Calculated properties

Formula & Case & Functional & Remark & Result \\
\hline
wurtzite Al₀.₇₅Sc₀.₂₅N doped with Hf (18.8% of cation sites), charge-compensated by cation vacancies (6.25% of cation sites) & fully relaxed, single Al₂₄Sc₁₂Hf₉N₄₈ SQS & HSE & the same calculation in r2SCAN+rVV10 missed its lab check & electromechanical coupling factor kt² 30.9 % \\
gaseous WOI4 & - & PBE0-D3(BJ) & - & interatomic distance between the central tungsten atom and the oxygen atom of the ligand 1.660 Å; interatomic distance between the central tungsten atom and the iodine atom of the ligand 2.667 Å; intrinsic atomic orbital charge on the central W 1.16 e; net atomic charge of the central tungsten atom by Bader partitioning 2.04 e \\